tetragonal La2Pt3Zn4In (No. 115); DFT-r2SCAN; perceptual lightness L*: 78; CIELAB a* (+ red, − green): 2; CIELAB b* (+ yellow, − blue): 9; chroma C*: 9
TiMnRu2 (Fm-3m); DFT-r2SCAN; perceptual lightness L*: 80; CIELAB a* (+ red, − green): 0.00; CIELAB b* (+ yellow, − blue): -3; chroma C*: 3
tetragonal Zr2NiPtCu2In2 (No. 115); DFT-r2SCAN; perceptual lightness L*: 72; CIELAB a* (+ red, − green): 3; CIELAB b* (+ yellow, − blue): 0.00; chroma C*: 3
orthorhombic Y2IrPdSi4 (No. 38); DFT-r2SCAN; perceptual lightness L*: 76; CIELAB a* (+ red, − green): -4; CIELAB b* (+ yellow, − blue): 6; chroma C*: 7
Ba4Au (Pm-3m); DFT-r2SCAN; perceptual lightness L*: 82; CIELAB a* (+ red, − green): 4; CIELAB b* (+ yellow, − blue): 4; chroma C*: 5
tetragonal LaAu2Al2 (No. 129); DFT-r2SCAN; perceptual lightness L*: 77; CIELAB a* (+ red, − green): -3; CIELAB b* (+ yellow, − blue): 0.00; chroma C*: 3
hexagonal HfVCAs (No. 186); DFT-r2SCAN; perceptual lightness L*: 74; CIELAB a* (+ red, − green): 2; CIELAB b* (+ yellow, − blue): 1; chroma C*: 2
orthorhombic Ca6Ag5Sb (No. 71); DFT-r2SCAN; perceptual lightness L*: 78; CIELAB a* (+ red, − green): 0.00; CIELAB b* (+ yellow, − blue): 2; chroma C*: 2
orthorhombic BaCaCuTe3 (No. 63); r²SCAN+rVV10; perceptual lightness L*: 48; CIELAB a* (+ red, − green): -4; CIELAB b* (+ yellow, − blue): -11; chroma C*: 12
orthorhombic SrCu2Ga2Al (No. 63); DFT-r2SCAN; perceptual lightness L*: 82; CIELAB a* (+ red, − green): 0.00; CIELAB b* (+ yellow, − blue): -2; chroma C*: 2
Y3Cu2Ga3 (Cmcm); DFT-r2SCAN; perceptual lightness L*: 75; CIELAB a* (+ red, − green): 1; CIELAB b* (+ yellow, − blue): 10; chroma C*: 10
orthorhombic Ni2IrSi (No. 69); DFT-r2SCAN; perceptual lightness L*: 80; CIELAB a* (+ red, − green): -1; CIELAB b* (+ yellow, − blue): 1; chroma C*: 2